r²SCAN gives Pb2CdS2Se in Cm ((001) plane strained biaxially by +3%) (remark: without LO-TO splitting) a maximum zone-center phonon frequency (no LO-TO splitting) of 255 cm^-1. r²SCAN gives BaLaPt2Bi2 in P-3m1 (lattice fixed to that of BaLaNi2Bi2) (remark: without LO-TO splitting) a maximum zone-center phonon frequency (no LO-TO splitting) of 170 cm^-1. r²SCAN predicts that PtAu3 in C2/m (remark: without LO-TO splitting) has a maximum zone-center phonon frequency (no LO-TO splitting) of 161 cm^-1. r²SCAN gives LaTaN2O in Pmc21 (remark: without LO-TO splitting) a maximum zone-center phonon frequency (no LO-TO splitting) of 925 cm^-1. PET-OMat-S (machine-learned potential) gives GeHf3C3Sn in Amm2 (remark: without LO-TO splitting) a maximum zone-center phonon frequency (no LO-TO splitting) of 583 cm^-1. GGA-PBEsol gives CaGa2Se4 in I422 (remark: without LO-TO splitting) a maximum zone-center phonon frequency (no LO-TO splitting) of 286 cm^-1. HSE predicts that Mg2Cd3Se5 in R-3m (under +5.4% shear between [1-100] and [11-20]) (remark: without LO-TO splitting) has a maximum zone-center phonon frequency (no LO-TO splitting) of 303 cm^-1. HSE gives Mn2FeGe in F-43m (remark: doubtful; without LO-TO splitting) a maximum zone-center phonon frequency (no LO-TO splitting) of 214 cm^-1. HSE predicts that Sc3Ru2Tl in P4/mmm (lattice fixed to that of Sc3Ru2Al) (remark: without LO-TO splitting) has a maximum zone-center phonon frequency (no LO-TO splitting) of 351 cm^-1. PET-OMat-S (machine-learned potential) predicts that LuZrTi2P2 in I4mm (remark: without LO-TO splitting) has a maximum zone-center phonon frequency (no LO-TO splitting) of 335 cm^-1. HSE predicts that YOs2Al2B in P4/mmm (remark: without LO-TO splitting) has a maximum zone-center phonon frequency (no LO-TO splitting) of 643 cm^-1. PET-OMat-S (machine-learned potential) predicts that NbIrCo2 in P4/mmm ((110) plane strained biaxially by -0.8%) (remark: without LO-TO splitting) has a maximum zone-center phonon frequency (no LO-TO splitting) of 235 cm^-1.